Calculated properties

## MnMoTa₂ in P4/mmm
MACE-MPA-0 (machine-learned potential) results
bulk modulus B: 281 GPa

## Nb4InC2P in P-6m2
SevenNet-0 (machine-learned potential) results
bulk modulus B: 173 GPa

## BaCu₂Si in Pmmn
PBEsol results
bulk modulus B: 62 GPa

## PSeTi in Immm
PET-OMAD-S (machine-learned potential) results
bulk modulus B: 108 GPa